Sb2S3, sheet; SOGGA; electron affinity χ 4.00 eV
BiTeS in C2/m, (010) slab, 4.3 Å thick film; rMS-RPBEl; electron affinity χ 4.02 eV
Sr3Cr2O8 in C2, (100) surface, 4.3 Å film; r²SCAN; electron affinity χ 2.60 eV
AlB2P2As in C2, (100) surface, 5.1 Å film; r2SCAN+SOC; electron affinity χ 4.92 eV
Sc2Se3 in Fddd, (001) surface, 11.4 Å film; HSE06; electron affinity χ 3.85 eV
β-PbO2 in P42/mnm, (001) surface, 5.1 Å film; SCAN; electron affinity χ 6.22 eV
Na$_{3}$Ca$_{2}$TaO$_{6}$ in Fddd, (001) slab, 4.9 Å thick film; optB88-vdW; electron affinity χ 1.58 eV
YInI6 in C2, sheet, 1 layer; HISS; electron affinity χ 4.41 eV
CsAlTe2 in C2/c, (100) surface, 11.1 Å film; PBEsol; electron affinity χ 2.85 eV
LaCO in C2/m, (010) slab, 7.9 Å thick film; LDA; electron affinity χ 2.11 eV
BaCaSi in Pnma, (010) slab, 7.5 Å thick film; r²SCAN; electron affinity χ 2.51 eV
FrLiPo in P4/nmm, (100) slab, 7.7 Å thick film; r²SCAN; electron affinity χ 2.22 eV
SrGaAlS$_{4}$ in P4/nbm, (101) slab, 9.2 Å thick film; PBEsol+D3(BJ); electron affinity χ 3.54 eV
Pt3TeS2Se3 in Cm, sheet, 3 layers; r2SCAN+D3(BJ) (remark: doubtful); electron affinity χ 4.32 eV
AgGaP$_{2}$Se$_{6}$ in P$\bar{3}$1c, two-dimensional crystal, 1L nanosheet; HSE06+D3; electron affinity χ 4.13 eV
ZrTeSe$_{4}$ in P2/m, two-dimensional crystal, 2-layer; LDA; electron affinity χ 4.95 eV
stannite CuZn$_{2}$InS$_{4}$, (100) slab, 10.8 Å thick film; HISS; electron affinity χ 3.21 eV
sodium monophosphide, slab cut parallel to the (001) plane, approximately 10 Å thick, with Li on the outermost Na sites; PBEsol; electron affinity χ 2.28 eV
ordered Hg$_{0.2}$Zn$_{0.8}$Te in I$\bar{4}$m2, (100) slab, 8.7 Å thick film; HSE06; electron affinity χ 3.49 eV
RbBi$_{2}$Br$_{7}$ in P$\bar{1}$, (110) slab, 12.7 Å thick film; PBEsol; electron affinity χ 3.37 eV
MgNiO$_{3}$ in Pnma, (100) slab, 5.1 Å thick film; r²SCAN; electron affinity χ 5.80 eV
PbClI in P4/nmm, (100) slab, 11.8 Å thick film; HSE06; electron affinity χ 4.06 eV
Li$_{3}$SbNi$_{2}$O$_{6}$ in C2/m, (010) slab, 13.4 Å thick film; r²SCAN; electron affinity χ 3.52 eV
Cd$_{2}$HgTe$_{3}$, slab cut parallel to the (100) plane, t$_{film}$ ≈ 14 Å, surface ∥ parent {11-20}_hex; PBEsol; electron affinity χ 4.16 eV